Crystal, Method, Remark, Activation energy Ea (reference: reactants adsorbed separately) [eV]
the reaction CH3C(CH2)N* + O* → CH3C(CH)N* + OH* on Mo(111), r2SCAN+rVV10//rev-vdW-DF2, the same calculation in rev-vdW-DF2 missed its lab check, 0.91
elementary step cyclo[CCHCHCHCHCH]* + O* -> cyclo[CCCHCHCHCH]* + OH* on the Ru(10-15) surface, rev-vdW-DF2, this method missed its lab check, 1.66